Computed values

## PbAs2O4 in P21/c
r2SCAN results
mean on site force constant (Pb): 122 N/m
mean on site force constant (As): 392 N/m
mean on site force constant (O): 209 N/m

## monoclinic Na$_5$AuO$_4$ in C2/m
r2SCAN results
mean on site force constant (Na): 73 N/m
mean on site force constant (Au): 397 N/m
mean on site force constant (O): 158 N/m

## HfB2O5 in P21/c
r2SCAN results
mean on site force constant (Hf): 370 N/m
mean on site force constant (B): 516 N/m
mean on site force constant (O): 384 N/m

## monoclinic RbMoBr$_6$ in C2/c
r2SCAN+U+rVV10 results
mean on site force constant (Rb): 32 N/m
mean on site force constant (Mo): 201 N/m
mean on site force constant (Br): 68 N/m